r2SCAN+rVV10 run on HfSiF8 (#81) finished: enthalpy of formation = -3.70 eV/atom